Calculated properties

AuInGa (R-3m) by r2SCAN, for the best-conducting or the mean polarisation => energy ħω_pl of the lowest plasma resonance (highest-conductivity or mean polarisation) 10.97 eV
Cd3Se4 (C222) by r2SCAN+rVV10 => mass per unit volume 5.90 g/cc, energy relative to competing phases 139 meV per atom, E_coh per atom 2.60 eV/atom, total density of states (TDOS) at EF 0.02 per eV per atom
Sb4O5Cl2 (P21/c) by r2SCAN+rVV10 => total magnetic moment per atom 0.0 μ_B/atom
CuPt-ordered Ga2AsP (R3m) by derived from AMSET without the carriers' screening of phonons (r2SCAN's bands fitted to HSE06's, with spin-orbit coupling), and from the phonons' Boltzmann equation (r2SCAN) => peak p-type ZT at 900 K with the lattice thermal conductivity scaled from 300 K 0.27
PbIn2O4 (Pnma) by r2SCAN+rVV10 => volume per atom 13 Å^3/atom
Hf3Mo (R-3m) by G0W0@r2SCAN => G0W0 quasiparticle lifetime of electrons 2 eV above the Fermi level 3.9 fs, G₀W₀ IMFP for 2 eV electrons 1.9 nm, G₀W₀ IMFP for 5 eV electrons 0.6 nm, G0W0 quasiparticle lifetime of holes 2 eV below the Fermi level 2.4 fs, hot-hole inelastic mean free path λh at 2 eV from one-shot GW 1.1 nm
Cs2SrO2 (Pbcn) by DFT (r2SCAN) => calculated energy gap 2.4 eV
MnAu (P4/mmm) by DFT (r2SCAN) => mass per unit volume 12.69 g/cc, energy relative to competing phases -12 meV per atom, E_coh per atom 3.66 eV/atom, total density of states (TDOS) at EF 0.34 per eV per atom
PbBiO2I (Cmcm), (010) slab by DFT (r2SCAN) => VBM depth below vacuum 6.5 eV
K2TeS2 (Cmc21) by DFT (r2SCAN) => high-frequency dielectric constant ε∞ (r2SCAN) 5.71
Fe3Rh2 (R-3m) by DFT (r2SCAN) => total magnetic moment per atom 2.3 μ_B/atom [expt.: Fe0.6Rh0.4 (alloy): saturation moment per atom = 2.26 μB (0 K)]
Tl2SnSiTe4 (P21/c) by r2SCAN+rVV10 => total magnetic moment per atom 0.0 μ_B/atom
LiAg3Sc4S8 (R-3m) by DFT (r2SCAN) => mass per unit volume 4.17 g/cc, energy relative to competing phases 28 meV per atom, E_coh per atom 4.67 eV/atom
Ag8BrCl (P4/nmm) by rev-vdW-DF2 => mass per unit volume 8.13 g/cc, energy relative to competing phases 42 meV per atom, total density of states (TDOS) at EF 0.20 per eV per atom
Cs2WOF6 (Cc) by hybrid DFT (HSE06) => calculated energy gap 6.8 eV
CaYTe2 (P-3m1) by vdW-DF-cx => ΔEf -1.5 eV/atom